PBEsol run on hcp Ru (10-12)[1-210] symmetric tilt grain boundary containing Ar, one solute atom per 0.69 nm² (remark: only its sign in r2SCAN was checked against measurements) finished: change in ideal work of separation per segregant atom, Rice-Wang thermodynamic model, segregant remaining at its as-fractured site (negative if embrittling) = -5.04 eV
ωB97M-V//ωB97X-D3(BJ) (ωB97X-V for some structures) run on the gas-phase ligand exchange WHF5 + BH3 → WH2F4 + BH2F (remark: not checked against measurements) finished: enthalpy change at 298 K from the separated reactants to the singlet activated complex of step 2 of 2 = -53.8 kJ/mol
r2SCAN+rVV10//rev-vdW-DF2 run on SiH3Cl coadsorbed with a pre-existing CH3 adlayer (10.3 per nm²) on Si-terminated C54-TiSi2(111), 1.36 nm² cell (remark: the same calculation in rev-vdW-DF2 missed its lab check on clean surfaces; the surface itself rearranges; the layer rearranges into a lower form than its reference; a pose with a barely broken bond is lower; an adsorbed state may be short-lived; the layer has a lower arrangement that the search missed; may include a further rebuilding of the surface) finished: adsorption energy penalty vs. the clean surface (positive = weaker binding) = -0.02 eV
ωB97M-V/SMD//B3LYP-D4 run on H3O⁺-assisted cleavage of the Si–N bond of Si(NH2)2(OH)-N(SiH3)2 (a Si3N4 model cluster) by H3PO4 in water, 3 further explicit waters, etchant at 1 mol/L, its parts already together, associative path (remark: this method missed its lab check; the change with temperature is unreliable; probably overstates the barrier, as another protonated group would leave first; ωB97M-V's Si-N barriers are far below those from measured etch rates) finished: Δ‡G at 80 °C (greatest increase from the reactants or any preceding local minimum) = 39.8 kJ/mol, log₁₀(k_TST/s⁻¹) per bond (80 °C, [preassociated etchant] = 1 M) = 7.0, Δ‡G at 160 °C (greatest increase from the reactants or any preceding local minimum) = 41.1 kJ/mol, log₁₀(k_TST/s⁻¹) per bond (160 °C, [preassociated etchant] = 1 M) = 8.0
rev-vdW-DF2 run on reaction Cu(P(CH3)3)(Cp)* → Cu(cyclo[CCHCHCHCH])(P(CH3)3)* + H* on Al-terminated θ-CuAl2(001) precovered with 2.7 CH3CH(CH2)CH3 per nm², 1.83 nm² cell (remark: this method missed its lab check on clean surfaces' barriers; the barrier may be far too high, as the path may not begin at the reactant's lowest pose; the surface itself rearranges; the search may have missed a lower arrangement of the layer) finished: TS energy vs. gas-phase reactant = -0.88 eV, ΔEa,app (covered − clean), with gas-phase reference states = -0.17 eV
DD-PBE0 on HSE06 geometries run on HfO2 in Pca21, Ti on Hf's site next to interstitial O, charge +1, spin 1/2, about C1 symmetry, nucleus: Hf with 7 O at 2.03 to 2.25 Å, 4.61 Å from the atom with the most spin (remark: this charge is never the stable one; the electron may be partly the host's own; the isotropic part lacks core polarization) finished: A_iso(¹⁷⁷Hf) = 3.58 MHz, dipolar ¹⁷⁷Hf hyperfine coupling constant T (A∥ = a_iso + 2T) = 0.56 MHz
HSE06 run on Zn substituting for Hf near the a-HfO2/a-InGa3Zn2O8 interface, 2.5 Å into the amorphous HfO2 from interface 2, at a site bonded to 6 O (remark: one site in one model) finished: M_tot (spin) for charge state +3 = 1 μ_B, length of the shortest bond formed by the Zn atom, with O, charge state +3 = 1.936 angstrom, Q(Zn) from IAO analysis, charge state +3 = 1.52 e, peak single-atom spin from Hirshfeld population analysis, on O, in the +3 charge state = 0.41 μ_B
HSE06 run on N vacancy with 2 H atoms added near the interface between Si2N2O and Si(001), 0.2 Å into the Si from interface 1 (remark: one site in one model; a metastable level; the passivant doesn't stay bonded at the defect; the defect moves or rebonds away from this site; this method missed its lab check) finished: (+3/+2) charge transition level above the Si VBM = 0.05 eV
LDA on r2SCAN+rVV10 geometries run on freestanding (010)-oriented Hf0.5Zr0.5O2 thin film 6 cation layers thick, cut from the ferroelectric orthorhombic Pca2_1 phase, polar axis c, Hf and Zr in alternate planes, 2×1 cell, bare, doped with 2 N for O and 1 O vacancy per 53 Å² cell, dopants in the outermost cation layer (remark: not checked against measurements) finished: dissolution energy of N from NH3 with formation of H2O = 2.592 eV per N, doping-induced shift of the dopant-side vacuum level relative to the far-side vacuum level = -0.60 eV
LAK on r2SCAN geometries run on amorphous indium zinc oxide with an atomic In:Zn ratio of 1:3, O atom (bonded to 1 In and 3 Zn; 3.17 Å from the defect) at an O vacancy holding one H (charge -1; as H on metal; the missing O was bonded to 2 In and 2 Zn; nearest metals Zn at 1.9 Å, In at 1.9 Å, Zn at 2.1 Å, In at 2.4 Å and Zn at 2.7 Å) (remark: such values missed their lab check; a learned potential made the glass; it may ionize in a larger cell; metals trap two of the electrons, and in HSE06 such forms are almost never as stable as charge +1) finished: ¹⁷O NMR quadrupolar coupling parameter C_Q = 1.23 MHz
ωB97M-V/C-PCM//B3LYP-D4 run on breaking of the Zr-O bond in a cluster model of ZrO2, Zr(OH)3-OZr(OH)3, on reaction with F⁻ in the aqueous phase, 6 further explicit waters, etchant at 1 mol/L, an alternative to the lowest path found, a path on which the metal first binds the new group (remark: this method missed its lab check; the metal has fewer neighbors than in many solids, so may react far more easily than its film; the metal may hold too few waters; ωB97M-V's barriers on metals are below measured ones; forms with a further bridge, which can be much lower, were left out) finished: Δ‡G at 25 °C (greatest increase from the reactants or any preceding local minimum) = 68.4 kJ/mol
rev-vdW-DF2//r2SCAN+rVV10 run on MgF2(110) slab, reaction Mg(Me2amd)* + F* + H(Me2amd)(g) → Mg(Me2amd)2* + HF(g) (Me2amd = N,N'-dimethylacetamidinate) at a top Mg atom (originally bonded to 5 F), 1.58 nm² cell (remark: not checked against measurements; a state may be metastable; crowded by its periodic images) finished: reaction energy of ligand uptake = 1.85 eV